{"compound": "tetragonal MgTaNbO6", "space_group": "P-421m, #113", "system": "-1.5% biaxial strain parallel to (100)", "method": "r²SCAN", "direction-averaged hole mass mh (harmonic mean) [mₑ]": 2.203}
{"compound": "rhombohedral LuGaAl2O6", "space_group": "R3, #146", "method": "GGA-PBE", "direction-averaged hole mass mh (harmonic mean) [mₑ]": 3.247, "G_Hill [GPa]": 84.22, "E_Hill [GPa]": 218.4, "elastic stiffness coefficient c11 [GPa]": 336.8, "elastic stiffness coefficient c12 [GPa]": 151.6}
{"compound": "monoclinic TaNO", "space_group": "C2/m, #12", "system": "uniaxial [100] strain of -1.6%", "method": "RPBE", "remark": "doubtful", "direction-averaged hole mass mh (harmonic mean) [mₑ]": 1.113}
{"compound": "monoclinic YGa2AlN4", "space_group": "Pm, #6", "method": "mBJ", "direction-averaged hole mass mh (harmonic mean) [mₑ]": 1.742}